Computed values

4H-silicon carbide, V_C–P_Si, 4H polytype, charge 0, spin 1/2, on the quasi-cubic site of C and the quasi-cubic site of Si, about Cs symmetry, nucleus: C with 4 Si at 1.88 to 1.91 Å, 4.76 Å from the atom with the most spin, mean of 2 alike by r2SCAN on HSE06 geometries (remark: in a test radical the isotropic part was over 25% off the all-electron value) -> isotropic ¹³C hyperfine coupling constant 38.6 MHz, ¹³C anisotropic hyperfine parameter b (A∥ = a + 2b) 4.26 MHz
cubic diamond (carbon), point defect Cu_C, charge +1, spin 1, about C3v symmetry, nucleus: C with 4 C at 1.54 to 1.56 Å, 2.95 Å from the atom with the most spin, mean of 3 alike by PBEsol on HSE06 geometries -> isotropic ¹³C hyperfine coupling constant 2.80 MHz, ¹³C anisotropic hyperfine parameter b (A∥ = a + 2b) -0.46 MHz, atomic spin population (Voronoi partitioning) 0.011 electrons